Calculated properties

| crystal | system | method | remark | result |
|---|---|---|---|---|
| interstitial O near the interface of amorphous Al2O3 on amorphous InGaZnO4 | 0.9 Å into the amorphous Al2O3 from interface 2, bonded to 2 O at charge +2, bonded to 3 Al at charge -2 | r2SCAN meta-GGA | one site in one model; shallow levels aren't counted; its depth differs with its charge | stable charge with the Fermi level at the VBM of amorphous InGaZnO4 1 e; stable charge with the Fermi level at the CBM of amorphous InGaZnO4 -2 e |
| N-decorated O vacancy near the interface of amorphous SiO2 on amorphous InGaZnO4 | 6.4 Å into the amorphous InGaZnO4 from interface 1 | TASK | one site in one model; shallow levels aren't counted; the defect moves or rebonds away from this site; includes a wider rearrangement of the stack; a more oxidized form may be more stable | stable charge with the Fermi level at the VBM of amorphous InGaZnO4 5 e |